{"compound": "Hf3Rh2Al3", "space_group": "P-62m", "system": "Hf(Rh)^0 center, 24-atom cell, chemical potentials of the pure elements", "method": "DFT-LDA", "remark": "doubtful: it includes the strain energy of another functional's geometry", "formation energy [eV]": 3.31}
{"compound": "HfAlC2", "space_group": "P4/mmm", "system": "V(C)^0 center (next to 4 Al and 2 Hf), 32-atom cell, chemical potentials of the pure elements", "method": "optB88-vdW", "remark": "doubtful: it includes the strain energy of another functional's geometry", "formation energy [eV]": -2.90}
{"compound": "Sc3Ru2Au", "space_group": "P4/mmm", "system": "neutral C interstitial, 24-atom cell, from the pure elements", "method": "DFT (PBEsol)", "formation energy [eV]": 0.79}
{"compound": "In3Ga2Al3P8", "space_group": "Pm", "system": "P(Ga)^0 center (site 1 of 2), 32-atom cell, chemical potentials of the pure elements", "method": "MS2", "remark": "doubtful: it includes the strain energy of another functional's geometry", "formation energy [eV]": 2.78}